DFT results

silicon dangling bond with two Si neighbors and one O neighbor, near the interface of a HfO2/SiO2 bilayer on Si(001) (0.5 Å into the Si from interface 4, the lower (001) face of Si against SiO2, total charge 0, reaction: Si-H → bare Si + H on a nearby anion) was studied in r2SCAN + harmonic transition-state theory (remark: one path at one site in one model; only H's modes are counted, with one too many at the saddle; no tunnelling; the same calculation in HSE06 missed its lab check), where its kinetic isotope effect on the forward rate, hydrogen over deuterium (at 125 °C) equals 1.3 and its kinetic isotope effect on the forward rate, hydrogen over deuterium (at 400 °C) equals 1.2.

Within r2SCAN + harmonic transition-state theory, a C dangling bond (three Si back bonds) near the interface of SiO2 with the polar faces of 4H-SiC (0.8 Å into the 4H-SiC from interface 2, the C face, (000-1), of 4H-SiC against SiO2, total charge +1, reaction: C-H + H on an anion → bare C + H2) (remark: one path at one site in one model; only H's modes are counted; no tunnelling; the same calculation in HSE06 missed its lab check) is found to have a kinetic isotope effect on the forward rate, hydrogen over deuterium (at 125 °C) of 3.7, a kinetic isotope effect on the forward rate, hydrogen over deuterium (at 400 °C) of 1.9, a kinetic isotope effect on the reverse rate, hydrogen over deuterium (at 125 °C) of 1.2 and a kinetic isotope effect on the reverse rate, hydrogen over deuterium (at 400 °C) of 1.4.